[BEEF-vdW on rev-vdW-DF2 geometries] pristine Cu(100), ordered monolayer of the thiol C6H6S (R-SH → RS* + ½ H2, R = phenyl) (remark: this kind of calculation missed its lab check; without the metal adatoms that real thiolates bind): packing density with the lowest energy per molecule (out of 3.94, 4.51 and 5.26) = 3.94 molecules/nm²
[optB88-vdW on rev-vdW-DF2 geometries] clean TiO₂ anatase (101), ordered monolayer of the sulfonic acid C4H10O3S (R-SO3H → RSO3* + H*, R = butyl, H* on a surface anion) (remark: this kind of calculation missed its lab check): packing density with the lowest energy per molecule (out of 2.58, 3.45 and 5.17) = 2.58 molecules/nm²
[rev-vdW-DF2] pristine (001) facet of monoclinic-phase HfO₂, ordered monolayer of the sulfonic acid C12H26O3S (R-SO3H → RSO3* + H*, R = dodecyl, H* on a surface anion) (remark: this kind of calculation missed its lab check; at one density or more, includes a rearrangement of the surface): packing density with the lowest energy per molecule (out of 2.53 and 3.79) = 2.53 molecules/nm²
[rev-vdW-DF2] α-quartz SiO2(0001) with 9.7 geminal silanols per nm², ordered monolayer of the aminosilane C16H21NSi (O-H* + R-SiMe2(NMe2) → O-SiMe2R* + HNMe2, R = biphenyl-4-yl) (remark: this kind of calculation missed its lab check; at one density or more, includes a rearrangement of the surface): packing density with the lowest energy per molecule (out of 1.95, 2.44 and 3.25) = 1.95 molecules/nm²
[BEEF-vdW on rev-vdW-DF2 geometries] bare Mo(110), ordered monolayer of the phosphonic acid C12H27O3P (R-PO(OH)2 → RPO3H* + ½ H2, R = dodecyl) (remark: this kind of calculation missed its lab check): packing density with the lowest energy per molecule (out of 3.58, 4.09 and 4.77) = 4.77 molecules/nm²
[rev-vdW-DF2] pristine Ru(0001), ordered monolayer of the phosphonic acid C4H11O3P (R-PO(OH)2 → RPO3H* + ½ H2, R = butyl) (remark: this kind of calculation missed its lab check): packing density with the lowest energy per molecule (out of 3.17, 3.97 and 4.54) = 4.54 molecules/nm²
[BEEF-vdW on rev-vdW-DF2 geometries] unmodified TiN (100) surface, ordered monolayer of the carboxylic acid C13H26O2 (R-COOH → RCOO* + ½ H2, R = dodecyl) (remark: this kind of calculation missed its lab check): packing density with the lowest energy per molecule (out of 3.2, 3.74 and 4.48) = 4.48 molecules/nm²
[BEEF-vdW on rev-vdW-DF2 geometries] pristine (0001) face of the α polymorph of Al₂O₃, ordered monolayer of the carboxylic acid C12H22O2 (R-COOH → RCOO* + H*, R = undec-10-enyl, H* on a surface anion) (remark: this kind of calculation missed its lab check): packing density with the lowest energy per molecule (out of 2.56, 3.41 and 5.11) = 3.41 molecules/nm²
[optB88-vdW on rev-vdW-DF2 geometries] bare W(110), ordered monolayer of the phosphonic acid C10H6F17O3P (R-PO(OH)2 → RPO3H* + ½ H2, R = 1H,1H,2H,2H-perfluorodecyl) (remark: this kind of calculation missed its lab check): packing density with the lowest energy per molecule (out of 2.36, 2.83 and 3.54) = 3.54 molecules/nm²
[optB88-vdW on rev-vdW-DF2 geometries] pristine (001) facet of monoclinic-phase WO₃, ordered monolayer of the phosphonic acid C10H6F17O3P (R-PO(OH)2 → RPO3H* + H*, R = 1H,1H,2H,2H-perfluorodecyl, H* on a surface anion) (remark: this kind of calculation missed its lab check; at one density or more, protons moved, so the layer isn't quite the equation's product): packing density with the lowest energy per molecule (out of 1.84 and 3.69) = 1.84 molecules/nm²
[BEEF-vdW on rev-vdW-DF2 geometries] bare Ta(110), ordered monolayer of the carboxylic acid C9H18O2 (R-COOH → RCOO* + ½ H2, R = octyl) (remark: this kind of calculation missed its lab check; at one density or more, a carboxylate has bent over, and binds through its carbon too): packing density with the lowest energy per molecule (out of 3.72, 4.35 and 5.21) = 3.72 molecules/nm²